First-principles data

* holmium orthochromite [Pnma, No. 62], neutral oxygen vacancy: r2SCAN+U (remark: 4f moments left out) total magnetic moment change ΔM upon vacancy formation 0.00 μ_B
* Bi4O7 [P-1], neutral Bi vacancy: r2SCAN meta-GGA total magnetic moment change ΔM upon vacancy formation 1 μ_B
* ScTi4N5 [Immm], neutral N vacancy: r2SCAN meta-GGA total magnetic moment change ΔM upon vacancy formation 0.00 μ_B
* V2Ti2C3 [C2/m, No. 12], neutral carbon vacancy: r2SCAN meta-GGA total magnetic moment change ΔM upon vacancy formation 0.00 μ_B
* rhombohedral NiLaO3, neutral oxygen vacancy: r2SCAN meta-GGA total magnetic moment change ΔM upon vacancy formation 2 μ_B
* chalcopyrite ZnSnP2 [I-42d], neutral Zn vacancy: r2SCAN meta-GGA total magnetic moment change ΔM upon vacancy formation 0.00 μ_B
* Ac2AsTe [Pmmn, No. 59], neutral tellurium vacancy: r2SCAN+rVV10 total magnetic moment change ΔM upon vacancy formation 0.00 μ_B
* iron orthovanadate-II, neutral vanadium vacancy: r2SCAN+U total magnetic moment change ΔM upon vacancy formation 1 μ_B
* Co3Fe13 [P4/mmm, No. 123], neutral cobalt vacancy: r2SCAN meta-GGA total magnetic moment change ΔM upon vacancy formation -0.85 μ_B
* KIrS2 [R-3m], neutral S vacancy: r2SCAN meta-GGA total magnetic moment change ΔM upon vacancy formation 0.00 μ_B
* TaHf4N4 [I4/m, No. 87], neutral nitrogen vacancy: r2SCAN meta-GGA total magnetic moment change ΔM upon vacancy formation 0.00 μ_B
* AuAg2Br6 [P21/c, No. 14], neutral bromine vacancy: r2SCAN+rVV10 total magnetic moment change ΔM upon vacancy formation 0.00 μ_B